Simulation summary

| crystal | symmetry | system | theory | remark | result |
|---|---|---|---|---|---|
| half-Heusler ZrNiGe | F-43m | - | DFT-r2SCAN | - | lowest Γ-point phonon frequency excluding acoustic modes (imaginary reported as negative) 214.6 cm⁻¹; κ_l,avg (300 K) 19.67 W/m-K; κ_l,avg (300 K, no isotope scattering) 23.09 W/m-K |
| CuSc2O | R3m | +3% biaxial strain in the (0001) plane | DFT-HSE06 | - | calculated bandgap energy 0.00 eV |
| Ti2AlAg | P4/mmm | - | PBEsol+DMFT | - | maximum dynamically screened moment of a d shell in the paramagnetic state 0.468 μB; max. instantaneous d moment 1.710 μB; quasiparticle mass renormalization 1.503 |
| Cd3SeTe2 | I-4m2 | - | DFT (LDA) | - | volume per atom 30.6 Å³/atom |
| CsKAl2Pb2 | P4mm | on the lattice of CsKIn2Pb2 | DFT-r2SCAN | - | lowest Γ-point phonon frequency excluding acoustic modes (imaginary reported as negative) 35.04 cm⁻¹ |
| TaW3 | P2/m | - | DFT-PBEsol | - | bulk resistivity at room temperature 4.1 uOhm cm |
| Ti2IrSi2 | Immm | - | HSEsol | - | density of states within about 0.2 eV of the Fermi energy 0.566 states/eV per atom |
| YNi2Ga | P6_3/mmc | - | DFT-r2SCAN | - | phonon contribution to the basal-plane electrical resistivity at 300 K 12.67 uOhm cm; ρ_c (phonon-limited, 300 K) 24.24 uOhm cm; electron-phonon interaction constant lambda 0.327; electronic mean free path ℓ at 300 K 7.378 nm |
| BiFeB2O6 | R-3 | on the lattice of YFeB2O6 | HISS | - | lowest Γ-point phonon frequency excluding acoustic modes (imaginary reported as negative) 122.8 cm⁻¹ |
| MgTiZnPt | F-43m | - | AM05 | - | density of states within about 0.2 eV of the Fermi energy 0.499 states/eV per atom; Fermi velocity averaged over the Fermi surface 2.915 10⁵ m/s |
| B2 TiAl | - | - | HSEsol | without LO-TO splitting | highest phonon wavenumber at q = 0 (without LO–TO splitting) 335 cm⁻¹ |
| MoPt2-type VPt2 | - | +2% biaxial strain in the (001) plane | DFT-PBEsol | - | lowest Γ-point phonon frequency excluding acoustic modes (imaginary reported as negative) 103.1 cm⁻¹ |
| CdCo2O3 | P3m1 | - | DFT-r2SCAN | not the ground state; without LO-TO splitting | highest phonon wavenumber at q = 0 (without LO–TO splitting) 543 cm⁻¹ |
| Sb6S3Se2Te4 | Cm | at 1.5 GPa | HSE06+D3(BJ) | - | calculated bandgap energy 0.33 eV |
| W6GeSi | Pm-3 | - | DFT-PBEsol | - | bulk resistivity at room temperature 15.4 uOhm cm |
| FeRhF6 | R-3 | - | DFT-PBEsol | - | bulk modulus 34 GPa |
| Hg6S2Te3Se | Cm | - | DFT-PBEsol | - | isotropic shear modulus μ (Hill approximation) 13.36 GPa; modulus of elasticity (Hill average) 36.59 GPa; Poisson's ratio (Hill) 0.369; polycrystalline longitudinal elastic wave velocity v_l 2.858 km/s; transverse acoustic velocity v_T in polycrystalline form 1.302 km/s; elastic Debye temperature θ_D 140.1 K |
| V4Cr | R-3m | - | DFT-HSE06 | - | lowest Γ-point phonon frequency excluding acoustic modes (imaginary reported as negative) 216.5 cm⁻¹ |
| Cs3KH4 | Pm-3m | - | r²SCAN+D3(BJ) | - | formation enthalpy -0.27 eV/atom |
| Zn7S5Te2 | R3m | - | HSE03 | - | calculated bandgap energy 1.01 eV |
| Cd5Hg2S6Se | Imm2 | - | DFT-HSE06 | - | formation enthalpy -0.63 eV/atom |
| CoB | Pnma | +1.6% biaxial strain in the (001) plane | HISS | - | density of states within about 0.2 eV of the Fermi energy 0.072 states/eV per atom; strain energy E_s 6.718 meV per atom; mean biaxial stress (tension positive) 8.748 GPa |
| FrScSe2 | R-3m | - | r²SCAN+D3(BJ)-ATM | without LO-TO splitting | highest phonon wavenumber at q = 0 (without LO–TO splitting) 269 cm⁻¹ |
| PbZn3S4 | P-43m | - | HLE17 | - | directionally averaged hole effective mass (harmonic mean) 1.111 mₑ |